With PBE+D3(BJ), we obtain for a neutral sulfur monovacancy (VS) (site 1 of 3) in TaMoS3Te (P3m1) (periodic cell with 24 atoms) a mean outward displacement of first-shell atoms from the defect site of -0.009 Å and a max. displacement of host atoms of 0.056 Å.

With rVV10, we obtain for a neutral molybdenum monovacancy (VMo) (next to 4 Se and 2 Te) in WMoTeSe3 (Cm) (periodic cell with 24 atoms) a mean outward displacement of first-shell atoms from the defect site of -0.052 Å and a max. displacement of host atoms of 0.182 Å.

With r²SCAN, we obtain for a neutral carbon monovacancy (VC) (next to 1 Hf, 2 Nb and 3 Ta) in HfTa2NbC4 (C2/m) (periodic cell with 32 atoms) a mean outward displacement of first-shell atoms from the defect site of 0.097 Å and a max. displacement of host atoms of 0.118 Å.

With r²SCAN, we obtain for a neutral chlorine monovacancy (VCl) (next to 8 Cl, 2 Lu and 1 Y) in YLuCl6 (P-6) (periodic cell with 24 atoms) a mean outward displacement of first-shell atoms from the defect site of -0.018 Å and a max. displacement of host atoms of 0.356 Å.

With PBEsol, we obtain for a neutral aluminum monovacancy (VAl) in CaF2-type PtAl2 (periodic cell with 24 atoms) a mean outward displacement of first-shell atoms from the defect site of 0.058 Å and a max. displacement of host atoms of 0.058 Å.

With PBEsol, we obtain for a neutral Pd-on-Au antisite in L12 PdAu3 (Pm-3m) (32-atom cell) a mean outward displacement of first-shell atoms from the defect site of -0.016 Å and a max. displacement of host atoms of 0.025 Å.

With PBE, we obtain for a neutral Nb-on-Ta antisite (6-fold site) in Ta2NbN3 (P-6) (36-atom cell) a mean outward displacement of first-shell atoms from the defect site of 0.010 Å and a max. displacement of host atoms of 0.010 Å.

Calculations on a neutral tungsten-on-selenium antisite (WSe) (next to 3 W) in TaWSe4 (P-6m2) (periodic cell with 24 atoms) with rev-vdW-DF2 yield a mean outward displacement of first-shell atoms from the defect site of -0.182 Å and a max. displacement of host atoms of 0.198 Å.

Calculations on a neutral carbon monovacancy (VC) in Si6CGe5 (Pmm2) (periodic cell with 48 atoms) with PBE yield a mean outward displacement of first-shell atoms from the defect site of -0.020 Å and a max. displacement of host atoms of 0.353 Å.

Calculations on a neutral cobalt monovacancy (VCo) (6-fold site) in cubic Co3O4 (periodic cell with 28 atoms) with PBE yield a mean outward displacement of first-shell atoms from the defect site of 0.171 Å and a max. displacement of host atoms of 0.219 Å.

With r²SCAN, we obtain for a neutral gold monovacancy (VAu) in YAuSn (P6_3mc) (periodic cell with 36 atoms) a mean outward displacement of first-shell atoms from the defect site of -0.095 Å and a max. displacement of host atoms of 0.137 Å.

Calculations on a neutral cesium monovacancy (VCs) in rock-salt CsF (Fm-3m) (periodic cell with 32 atoms) with r²SCAN yield a mean outward displacement of first-shell atoms from the defect site of 0.176 Å and a max. displacement of host atoms of 0.178 Å.

Calculations on a neutral selenium monovacancy (VSe) (site 3 of 7) in TiZr3SSe7 (P3m1) (periodic cell with 36 atoms) with PBE+D3(BJ) yield a mean outward displacement of first-shell atoms from the defect site of 0.263 Å and a max. displacement of host atoms of 0.285 Å.

With r²SCAN, we obtain for a neutral Si vacancy (next to 3 N and 1 O) in BaSi6N8O (Imm2) (32-atom cell) a mean outward displacement of first-shell atoms from the defect site of 0.092 Å and a max. displacement of host atoms of 0.193 Å.

With PBE, we obtain for a neutral Se-on-Pd antisite in PdSe2 (Pa-3) (24-atom cell) a mean outward displacement of first-shell atoms from the defect site of 0.145 Å and a max. displacement of host atoms of 0.146 Å.

With r²SCAN, we obtain for a neutral silicon monovacancy (VSi) (site 2 of 2) in tr6-CaSi2 (periodic cell with 24 atoms) a mean outward displacement of first-shell atoms from the defect site of 0.072 Å and a max. displacement of host atoms of 0.147 Å.